Within PBEsol, the magnesium copper silicide Mg2Cu3Si (space group No. 194) (DFT-r2SCAN optimised crystal structure) is found to have a Sharvin conductance per unit area through the (0001) plane of 0.658 ×10¹⁵ S/m², a Sharvin conductance per unit area through the (10-10) plane of 0.401 ×10¹⁵ S/m², a Sharvin conductance per unit area through the (11-20) plane of 0.418 ×10¹⁵ S/m² and a Sharvin conductance per unit area through the (10-11) plane of 0.487 ×10¹⁵ S/m².

Within r²SCAN, SiGe (F-43m) with C on 3.7% of the Si sites (8.7×10²⁰ cm⁻³) (ordered alloy, periodic array of neutral dopants, at the undoped r2SCAN lattice, site symmetry -43m) (remark: not checked against measurements) is found to have a mean bond distance between the carbon atom and its first neighbours of 2.134 angstrom, a C off-centering distance of 0.00 angstrom and a mean bond distance between the atom to be replaced and its first neighbours in the perfect host crystal of 2.402 angstrom.

[Zr(OH)4(H2O)2](aq) + NCS⁻(aq) + H⁺(aq) ⇌ [Zr(NCS)(OH)3(H2O)2](aq) + H2O (ligand, in any protonation state: thiocyanate) was studied in ωB97M-V/SMD//B3LYP-D4 with 12 explicit outer waters (remark: not checked against measurements, and ωB97M-V/SMD's mean absolute error on binding constants is 1.8 log units), where its log K at 25 °C equals 5.1 and its standard free energy of reaction (ΔG°_r, 25 °C) equals -29.0 kJ mol⁻¹.

a neutral Cr atom interacting with a neutral Au atom in vacuum (lowest-energy state found, classical scattering from the repulsive branch, Cr incident on Au at rest, as a function of laboratory energy) was studied in scalar-relativistic r2SCAN (remark: not checked against measurements), where its nuclear stopping cross-section ε_n at an incident energy of 126 eV equals 183 eV Å², its nuclear stopping cross-section ε_n at an incident energy of 379 eV equals 349 eV Å², its nuclear stopping cross-section ε_n at an incident energy of 1264 eV equals 662 eV Å² and its nuclear stopping cross-section ε_n at an incident energy of 3792 eV equals 1090 eV Å².

Within PBE0-D3(BJ)/SMD//B3LYP-D4, the aqueous cleavage of the Si-O bond of Si(OH)2-O in the ring Si(OH)2O(SiH2O)4 (a cluster model of SiO2) by OH⁻ (3 further explicit waters, etchant at 1 mol/L, associative path) (remark: this method missed its lab check; the change with temperature is unreliable) is found to have a decadic logarithm of the Eyring–Polanyi rate per bond in s⁻¹ at 80 °C with etchant at 1 mol dm⁻³ of 2.5.

ZrO2 with the monoclinic P21/c structure and 6.25% cationic substitution by Ti (on a (001) polar-phase template at -1% epitaxial strain, in its own energetically favored orientation, one Zr30Ti2O64 quasirandom configuration) was studied in r²SCAN (remark: not checked against measurements), where its relative energy with respect to the ferroelectric Pca2_1 film equals -44.3 meV per formula unit.

The reaction SiH3CH3(g) → SiH2CH3* + H* (dissociative adsorption) at neighbouring atoms of two dimers in one row (bare Ge and bare Ge) on 2×1-reconstructed clean Si(001) (cell cross-section 2.36 nm² parallel to the surface) was studied in r2SCAN+rVV10, where its d(Si–Ge) at the TS (bond formed) equals 2.80 angstrom, its d(H–Ge) at the TS (bond formed) equals 1.77 angstrom, its transition-state interatomic distance of the Si–H bond broken in the reaction equals 1.76 angstrom and its ν_i(TS), lower bound equals 292 cm^-1.

the gas-phase dipolar dissociation e⁻ + ICl → I⁺ + Cl⁻ + e⁻ was studied in r2SCAN-D4//ωB97X-D3(BJ) (remark: not checked against measurements), where its thermodynamic threshold (T = 0 K) equals 8.92 eV.

Bis(diethylamino)silane adsorbed on a full inhibitor layer of (dimethylamino)trimethylsilane (bound by SiMe3(NMe2) → SiC5H14N* + ½ H2; 2.0 per nm²) on Mo(110) (clean surface) (cell footprint 1.54 nm²) was studied in r2SCAN+rVV10, where its d(Si_mol···H_inh), shortest equals 2.89 angstrom, its h(Si) of the precursor above the uppermost heavy atom of the unperturbed layer equals 1.2 angstrom and its total Bader charge of the adsorbed molecule equals -0.01 e.

One H2 molecule in hydrogen-containing amorphous carbon (36 at.% H, cell formula C96H54) (one amorphous cell, at the diffusion path's bottleneck, nearest atom 1.87 Å from its center in the gas-free matrix, minimum penetrant–matrix distance H–H 1.81 Å) was studied in transition-state theory on r2SCAN+rVV10 (remark: this method missed its lab check on average over such films; the glass is a bond-switching model; uncertain by an order of magnitude or more; a real film may be far more permeable), where its common logarithm of that cell's permeation coefficient in mol/(m s Pa) for a dilute gas at 25 °C equals -19.6, its common logarithm of that cell's permeation coefficient in mol/(m s Pa) for a dilute gas at 200 °C equals -16.9 and its common logarithm of that cell's permeation coefficient in mol/(m s Pa) for a dilute gas at 400 °C equals -15.5.

gaseous GaF3(OMe2) (name: (dimethyl ether)trifluorogallium) was studied in ωB97M-V without VV10//ωB97X-D3(BJ), where its permanent dipole moment equals 5.91 D.

Within HSE06 on r2SCAN geometries, a Zn atom (neighbours O at 1.87, 1.91 and 2.00 Å; nearest metal Zn at 2.87 Å; 4.93 Å from the defect) at an O vacancy holding one H (charge 0; as H on metal; the missing O was bonded to 4 Zn; nearest metals Zn at 1.8 Å, Zn at 1.8 Å, Zn at 2.2 Å, Zn at 2.7 Å and Zn at 3.3 Å) in Ga-Zn-O in the amorphous phase (Ga:Zn at. ratio 1:5) (remark: a learned potential made the glass; it may ionize in a larger cell; this form is never the stable one in HSE06) is found to have a spin-up minus spin-down s-electron count in the atomic PAW sphere of 0.003 electrons, a p-orbital spin population in the atom's PAW sphere of 0.001 electrons and a n_d↑ − n_d↓ in the atom's PAW sphere of 0.000 electrons.

the short-circuited Pt/PbTiO3/Pt heterostructure (tetragonal P4mm film, all layers (001)-oriented) (17 cation planes thick, ending in TiO2, fcc Pt strained to fit the film, abrupt single-domain model, with Sn in place of all the outermost cations at its top interface, polarized toward the top interface) was studied in RPBE on r2SCAN+rVV10 geometries (remark: not checked against measurements; carriers spilled into the film in r2SCAN+rVV10, so barriers and fields reflect a pinned band edge, not the interface), where its E_⊥ in the film (normal to the film plane, negative if opposing P) equals 3.3 MV/cm.

Within PBEsol on rescaled r2SCAN geometries, a free-standing 0.44 nm diameter [111] nanowire of ZrN (zirconium nitride) (space group No. 225) (10-atom Zr5N5 repeat unit) is found to have a computed energy gap of 0.25 eV. When undoped ZrN (NaCl type, Fm-3m) is measured, the band gap is 0 eV (a metal, no gap).

N-doped anatase TiO2 (2 N on O sites and 1 O vacancy per 16 formula units) (lowest-energy ordering sampled, stress-free Pm structure) was studied in HSE06 on r2SCAN+rVV10 geometries (remark: not checked against measurements), where its computed energy band gap equals 3.18 eV.

Within rev-vdW-DF2//r2SCAN+rVV10, the reaction Y* + 3 F* + Hacac(g) → Y vacancy + YF2(acac)(g) + HF(g) at a top Y atom (originally bonded to 8 F) on YF3(010) (1.66 nm² cell) (remark: r2SCAN+rVV10 missed its lab check on which materials etch) is found to have a net reaction energy per atom removed of 4.85 eV.

An O atom (bonded to 1 Ga and 2 Zn; 3.71 Å from the defect) at an O vacancy holding one H (charge -1; as H on metal; the missing O was bonded to 2 In and 2 Zn; nearest metals In at 1.7 Å, Zn at 1.9 Å, Zn at 2.0 Å, Zn at 2.6 Å and Zn at 3.3 Å) in amorphous In-Ga-Zn-O (In:Ga:Zn = 1:1:2) was studied in r²SCAN (remark: such values missed their lab check; a learned potential made the glass; it may ionize in a larger cell; metals trap two of the electrons, and in HSE06 such forms are almost never as stable as charge +1; includes a lasting rearrangement of the glass), where its ¹⁷O quadrupolar coupling constant C_Q equals 4.28 MHz and its quadrupole asymmetry parameter η equals 0.71.

Within PBEsol + Boltzmann transport, the titanium boride Ti3B4 (space group No. 71) (remark: the same calculation in r2SCAN missed its lab check) is found to have a ρ_ph along the a axis at 373 K of 11.3 uOhm cm, a phonon-limited electrical resistivity along b at 373 K of 22.5 uOhm cm, an electron-phonon resistivity at 373 K along [001] of 25.6 uOhm cm and a direction-averaged phonon-limited resistivity at 373 K of 17.5 uOhm cm.

Within ωB97X-D3(BJ), the gas-phase reaction HfI4 + cyclo[CH2SiH2CH2SiH2] → Hf(CH2SiH2CH2SiH2I)I3 (second reactant: a molecular model of a carbosilane ring of two Si; surface modeled: a low-k organosilicate) (remark: the new group bends back onto the metal, which a surface may not allow; the bond is only partly broken in the product) is found to have a Hf Hirshfeld charge (product) of 0.43 e and a Hirshfeld charge of the reaction-site Si atom in the product of 0.32 e.

a regular In-O bond near the interface of amorphous Al2O3 on bixbyite In2O3(001) (0.3 Å into the amorphous Al2O3 from interface 1, total charge 0, reaction: In-O + H2 → In-H + H-O) was studied in HISS (remark: one path at one site in one model; the bonds that change differ from those named; not checked against measurements), where its activation barrier in the forward direction equals 0.31 eV.

HfCl4 adsorbed on monolayer WS2 (freestanding) (coverage 0.72 × 10¹⁴ cm⁻², molecular state) was studied in RPA+rSE@PBEsol//r2SCAN+rVV10 (remark: not checked against measurements), where its energy of adsorption, negative when adsorption is favorable equals -0.45 eV.

An O atom (bonded to 2 Hf at 2.10 to 2.27 Å and 2 Zr at 2.13 to 2.26 Å; 5.4 Å into the orthorhombic Hf0.5Zr0.5O2 from the interface) in a stack of (100)-oriented orthorhombic Hf0.5Zr0.5O2 on amorphous Al2O3 was studied in HSE06 (remark: one small model of the interface; the alloy is an ordered stand-in), where its IAO-derived net atomic charge q(O) in the ground state equals -0.79 e.

the gas-phase dissociation Pt(CO)3(NH3) → Pt(CO)2(NH3) + CO was studied in ωB97M-V//ωB97X-D3(BJ) (remark: not checked against measurements), where its bond dissociation energy at 0 K equals 0.66 eV.

Within r2SCAN+rVV10, the reaction Cl* + H* → HCl(g) (recombinative desorption; both atoms leave one Ge atom) with both atoms from the first of two neighbouring top atoms that aren't dimerised (GeH-Cl and GeH-H) on otherwise H-covered Ge(001)-2×1 under −3.0% in-plane strain (cell cross-section 2.41 nm² parallel to the surface) is found to have a ZPE correction to E_a of -0.10 eV and a ZPE(separated products) − ZPE(initial state) of -0.06 eV.

the surface reaction Si2_ads → 2 Si_ads at the Al/Sc-terminated (111) surface of Al3Sc was studied in rev-vdW-DF2 (remark: not checked against measurements), where its energy change of the surface reaction, each species adsorbed on its own equals -0.61 eV.

oxygen-vacancy–fluorine complex near the interface of an amorphous HfO2 film on amorphous InGaZnO4 (0.0 Å from interface 1 on the amorphous HfO2 side) was studied in r²SCAN (remark: one site in one model; includes a wider rearrangement of the stack; a lower structure may be missing; not checked against measurements), where its ΔE_pass relative to F2 molecules, E_F at mid-gap of a-InGaZnO4 (negative = exothermic) equals -2.89 eV and its reaction energy of passivation by HF with release of 1/2 H2, Fermi level at midgap of amorphous InGaZnO4 (negative = exothermic) equals -0.07 eV.

Within PBEsol, In-doped, O-deficient tetragonal ZrO2 (P42/nmc) with In on 6.25% of cation sites and compensating vacancies on 1.56% of O sites (on a (111) polar-phase template at -2% epitaxial strain, in its own energetically favored orientation, one Zr30In2O63 quasirandom configuration) (remark: not checked against measurements) is found to have a ⟨ε_∞⟩ of 5.49.

Within DD-RSH-CAM, a S-on-N substitution (S_N) in ordered Sc0.125Al0.875N (space group No. 8) (ordered-alloy cell, site 2a, Al coordination number 4, mean interatomic distance to these Al atoms 1.94 Å) (remark: a lower state may be missing; a further charge may be stable; this method missed its lab check) is found to have an upper limit of the stable charge-state range of 1 e and a lowest stable charge state of 0.00 e.

An O atom (bonded to C, and to Ir of the surface; one of 2 alike) of intact adsorbed W(CO)6 on bare Ir(111) (coverage 0.98 per nm²) was studied in r2SCAN+rVV10 (remark: at best metastable, as a reacted form is lower), where its interatomic distance between bonded O and C atoms equals 1.22 angstrom, its distance from adsorbate O to the bonded surface Ir atom equals 2.22 angstrom and its vertical offset Δz from the highest non-H atom of the pre-adsorption surface equals 2.2 angstrom.

the Σ3 (22-1)/(001)[1-10] asymmetric tilt grain boundary in rock-salt TiN was studied in r²SCAN, where its shortest nitrogen-nitrogen distance equals 2.86 angstrom, its shortest N-Ti contact equals 1.97 angstrom and its shortest titanium-titanium distance equals 2.87 angstrom.

The band of the Si-H stretch of SiH3 bonded to Si (one mode per cell) at the reacting site after the step SiH4(g) → SiH3* + H* (at the two atoms of one dimer (bare Si and bare Si)) on clean Si0.75Ge0.25(001)-2×1 (cell covering 2.4 square nanometres) was studied in rev-vdW-DF2 (remark: the product may have lower forms), where its harmonic frequency equals 2136 cm^-1.

an added oxygen atom in amorphous Al60Ti40 (in one cell, at the highest saddle of the easiest endless path, with nearby atoms Al 1.89, Ti 2.00, Ti 2.00, Al 2.04 Å away, without zero-point energy) was studied in PBEsol on rescaled r2SCAN geometries (remark: not checked against measurements; for H in metallic glasses such barriers are mostly above the measured ones; a learned potential made the glass), where its overall activation barrier per atom for permeation from triplet O2 in the gas phase equals -2.96 eV and its energy barrier to diffusion E_diff equals 1.78 eV.